Simulation summary

With strained cells' levels (r²SCAN, without spin-orbit coupling), we obtain for half-Heusler TiPdSn (space group F-43m) a deformation potential Ξ of the conduction band of 0.9 eV.
Calculations on AgMg2GaSe4 (space group Pmn21) (temperature: 600, bands: hse06, carriers: electrons, doping: 19) with strained cells' levels (r²SCAN, without spin-orbit coupling) yield a deformation potential Ξ of the conduction band of 4.0 eV.
Calculations on In1 Se2 (space group C2/m) with strained cells' levels (r²SCAN, without spin-orbit coupling) yield a deformation potential Ξ of the conduction band of 2.4 eV.
Calculations on chalcostibite CuSbS2 (space group Pnma) with strained cells' levels (r²SCAN, without spin-orbit coupling) yield a deformation potential Ξ of the conduction band of 3.4 eV.
Calculations on CuCdAlTe3 (space group C2221) (temperature: 600, bands: hse06, carriers: electrons, doping: 19) with strained cells' levels (r²SCAN, without spin-orbit coupling) yield a deformation potential Ξ of the conduction band of 6.2 eV.
Calculations on Mg2TeSe (space group R3m) with strained cells' levels (r²SCAN, without spin-orbit coupling) yield a deformation potential Ξ of the conduction band of 2.2 eV.
With strained cells' levels (r²SCAN, without spin-orbit coupling), we obtain for YSc2N3 (space group P-3m1) a deformation potential Ξ of the conduction band of 4.9 eV.
With strained cells' levels (r²SCAN, without spin-orbit coupling), we obtain for NaGaO2 (space group Pna21) a deformation potential Ξ of the conduction band of 2.2 eV.
With strained cells' levels (r²SCAN, without spin-orbit coupling), we obtain for Ga2 Ge1 Na2 S6 (space group Fdd2) a deformation potential Ξ of the conduction band of 1.2 eV.
With strained cells' levels (r²SCAN, without spin-orbit coupling), we obtain for Bi1 Sb1 Te3 (space group R3m) a deformation potential Ξ of the conduction band of 4.1 eV.
With strained cells' levels (r²SCAN, without spin-orbit coupling), we obtain for Hg1 Rb2 Sn1 Te4 (space group I-42m) a deformation potential Ξ of the conduction band of 1.7 eV.
With strained cells' levels (r²SCAN, without spin-orbit coupling), we obtain for Lu2 Mo1 O6 (space group C2/c) a deformation potential Ξ of the conduction band of 1.5 eV.
Calculations on AgZn2InTe4 (space group I-42m) with strained cells' levels (r²SCAN, without spin-orbit coupling) yield a deformation potential Ξ of the conduction band of 6.1 eV.
With strained cells' levels (r²SCAN, without spin-orbit coupling), we obtain for zinc-blende CdS (space group F-43m) a deformation potential Ξ of the conduction band of 3.9 eV.
With strained cells' levels (r²SCAN, without spin-orbit coupling), we obtain for wurtz-stannite Li$_2$CdSnS$_4$ a deformation potential Ξ of the conduction band of 1.9 eV.
With strained cells' levels (r²SCAN, without spin-orbit coupling), we obtain for As1 In3 Se3 (space group Cm) a deformation potential Ξ of the conduction band of 3.5 eV.
With strained cells' levels (r²SCAN, without spin-orbit coupling), we obtain for ordered Sn$_{0.25}$Ge$_{0.5}$Si$_{0.25}$ (space group I-42d) a deformation potential Ξ of the conduction band of 3.8 eV.
Calculations on Ge1 In1 Te3 (space group R-3) (temperature: 900, bands: hse06, carriers: electrons, doping: 19) with strained cells' levels (r²SCAN, without spin-orbit coupling) yield a deformation potential Ξ of the conduction band of 4.1 eV.
With strained cells' levels (r²SCAN, without spin-orbit coupling), we obtain for Ga1 S6 Sc3 (space group R3) a deformation potential Ξ of the conduction band of 0.5 eV.
With strained cells' levels (r²SCAN, without spin-orbit coupling), we obtain for Mg2 P4 Pb1 Si1 (space group I-4) a deformation potential Ξ of the conduction band of 1.1 eV.
Calculations on Mg2GaPN4 (space group Pc) (temperature: 600, bands: hse06, carriers: electrons, doping: 19) with strained cells' levels (r²SCAN, without spin-orbit coupling) yield a deformation potential Ξ of the conduction band of 5.9 eV.
Calculations on La6MoO12 (space group R-3) with strained cells' levels (r²SCAN, without spin-orbit coupling) yield a deformation potential Ξ of the conduction band of 1.8 eV.
Calculations on ZnBeTe2 (space group P-4m2) with strained cells' levels (r²SCAN, without spin-orbit coupling) yield a deformation potential Ξ of the conduction band of 1.9 eV.
Calculations on AgCd2GaTe4 (space group I-42m) with strained cells' levels (r²SCAN, without spin-orbit coupling) yield a deformation potential Ξ of the conduction band of 6.2 eV.